Simulation summary

At the WC level, PtCu(001) [I41/amd, no. 141] (20.9 Å film) shows a work function of 5.48 eV.

According to r2SCAN+rVV10, a Cd-for-Cu substitution in Cu2ZnSnS4 [I-42m, no. 121] (1 in 10) has a substitution energy of 0.43 eV.

According to HSE03, Co3Ni(11-20) [R-3m, no. 166] (3.7 Å film) has a density of states within about 0.2 eV of the Fermi level of 0.185 states/eV per atom, a spin polarisation near the Fermi level of 15.30 % and a largest spin moment on one atom of 2.209 μB.

At the HISS level, a Bi-for-Pt substitution (site 2 of 2) in ZrTa2Pt2Se10 [P3m1, no. 156] (1 in 6) shows a density of states within about 0.4 eV of the Fermi level of 0.268 states/eV per atom.

At the PBEsol level, a Co-for-Cu substitution in YCuBC [P4/nmm, no. 129] (1 in 8) shows a substitution energy of -0.46 eV.

According to TM, NbMoAl2 [P4mm, no. 99] has a density of states within about 0.4 eV of the Fermi level of 0.702 states/eV per atom and an energy of mixing from MoAl and NbAl in the P4/nmm structure of -1.035 meV/atom.

According to PBEsol, Mg7ReP4N12 [P1] (far pair) has a net spin moment of the cell of 6 μB, a largest spin moment on one atom of 1.416 μB and an interaction energy of the pair (negative for attraction) of -0.018 eV.

According to r2SCAN+rVV10, a neutral S vacancy (site 4 of 4) in Bi5S7 [C2/m] (36-atom cell) has a density of states within about 0.4 eV of the Fermi level of 0.072 states/eV per atom.